Calculated properties

| Crystal | Space group | Case | Functional | Remark | Result |
|---|---|---|---|---|---|
| 4H-SiC | - | Ti-C pair (Ti_Si–C_i), 4H host, complex of charge -2 spanning the Si site (4 C atoms 1.88–1.89 Å away) and the C site (4 Si atoms 1.88–1.90 Å away) | r2SCAN meta-GGA | such values missed their lab check | ΔE_B(C 1s) w.r.t. perfect bulk (initial-state approx., 1 atom, 3.1 Å from defect center) -1.07 eV; ΔE_B(C 1s) w.r.t. perfect bulk (initial-state approx., 1 atom, 3.6 Å from defect center) -1.01 eV; ΔE_B(C 1s) w.r.t. perfect bulk (initial-state approx., 1 atom, 3.9 Å from defect center) -0.63 eV |
| C | Fd-3m | S on C's site next to interstitial H, charge -1 | r2SCAN meta-GGA | such values missed their lab check; one k-point can split like atoms by about 0.3 eV | mean C 1s BE shift vs. defect-free bulk in the initial-state approximation (2 atoms 2.4 Å from the defect centre, higher-valued of 2 groups at this distance) -0.56 eV; C 1s binding-energy shift from the defect-free crystal in the initial-state approximation (average of 2 atoms 2.5 Å from the defect center) -0.80 eV; C 1s binding-energy shift from the defect-free crystal in the initial-state approximation (average of 2 atoms 2.8 Å from the defect center) -0.93 eV; ΔE_B(C 1s) w.r.t. perfect bulk (initial-state approx., 1 atom, 3.1 Å from defect center) -0.66 eV; ΔE_B(C 1s) w.r.t. perfect bulk (initial-state approx., 1 atom, 3.8 Å from defect center) -0.83 eV |